Nb4B3C2 [Cmcm], r2SCAN structure, axes c < a < b / r2SCAN + Boltzmann transport with a constant relaxation time (remark: this method missed its lab check on Hall coefficients for a constant mean free path; so anisotropic that a polycrystal's value can lie far from the mean) / low-field Hall coefficient R_0 for H ∥ a at T = 295 K -2.89 ×10⁻¹⁰ m³/C / ordinary Hall coefficient for B ∥ b and ω_cτ ≪ 1 at 295 K (R_H < 0 for electrons) -6.05 ×10⁻¹⁰ m³/C / initial slope dρ_H/dB of the ordinary Hall resistivity at 295 K for B ∥ c (negative if electron-like) -2.34 ×10⁻¹⁰ m³/C / direction-averaged ordinary low-field Hall coefficient R_H at 295 K (negative for electrons) -3.76 ×10⁻¹⁰ m³/C
Ru(CO)4* + O* -> Ru(CO)3* + CO2* on Ru (0001) / r2SCAN+rVV10//rev-vdW-DF2 (remark: the same calculation in rev-vdW-DF2 missed its lab check; only an estimate, as no saddle converged) / activation energy relative to the separately adsorbed reactants 1.88 eV
CCCC adsorbed on Ni-terminated δ-Ni2Si(100) (axes b < a < c) / RPBE//rev-vdW-DF2 (remark: the same calculation in rev-vdW-DF2 missed its lab check) / formation energy relative to CH4(g) and H2(g) 8.92 eV
perovskite CaTiO3 with 1 Y and 1 Nb both substituting for Ti per 8 formula units, lowest arrangement found, stress-free, space group P1, pseudocubic axes a ≤ b ≤ c / r2SCAN+rVV10 (remark: not checked against measurements; includes local shifts around the defects) / average polar shift of Ti in the a direction 0.038 Å / average b-axis polar displacement of titanium atoms 0.014 Å / average c-axis polar displacement of titanium atoms 0.012 Å
gaseous BCl3(AsH3), name: (arsine)trichloroboron / ωB97X-D3(BJ) / Hirshfeld charge on B 0.03 e / q_Hirshfeld per Cl atom -0.14 e / Hirshfeld charge on the arsine ligand 0.41 e
SiBrCl* → SiBr* + Cl* on the Si-terminated TaSi2(10-12) surface / RPBE//rev-vdW-DF2 (remark: the saddle is mainly another motion than the bond's breaking) / activation barrier relative to the adsorbed reactant 0.29 eV
the gas-phase reaction TeCl(SH) → TeCl + SH / ωB97M-V//PBE0-D3(BJ) in PySCF (remark: not checked against measurements; spin-orbit coupling is treated only roughly) / bond dissociation enthalpy (BDE) at 298 K 214.6 kJ mol⁻¹
Pd4 cluster on Mo(110), unreacted with the surface / RPBE (remark: the same calculation in r2SCAN+rVV10 missed its lab check) / energy of the heaped or upright form less the flat-lying form 1.81 eV